formula  symmetry  system  theory  ⁷Li Fermi contact coupling A_iso [MHz]  ⁷Li dipolar hyperfine coupling T (A∥ = a_iso + 2T) [MHz]  nuclear quadrupole coupling constant of lithium-7 [MHz]  site spin magnetisation (Voronoi-cell integration) [electrons]
wurtzite GaN  P63mc  Li on Ga's site next to Mn on Ga's site, charge -2, spin 2, about Cs symmetry, nucleus: Li with 4 N at 2.02 to 2.16 Å, part of the defect, 3.07 Å from the atom with the most spin  HSE06 hybrid DFT  0.08  1.03  -0.10  -0.002